Simulation summary

At the HSE06 hybrid DFT level, Zn₃LaAl₈ (P3m1, No. 156) (cell parameters taken from Mg₃LaAl₈) shows a computed bandgap energy of 0.0 eV.